DFT results

monoclinic HfO2, tantalum–carbon defect pair (TaHf–CO), charge 0, spin 1/2, on the O site with 4 Hf at a mean 2.20 Å, about C1 symmetry, nucleus: Hf with 6 O at 2.03 to 2.25 Å and 1 C at 2.34 Å, 2.34 Å from the atom with the most spin by DFT-HSE06 (remark: hardly checked against measurements for such a metal; this charge is never the stable one; the isotropic part lacks core polarization) => A_iso(¹⁷⁷Hf) 87.2 MHz, ¹⁷⁷Hf anisotropic hyperfine parameter b (A∥ = a + 2b) 13.3 MHz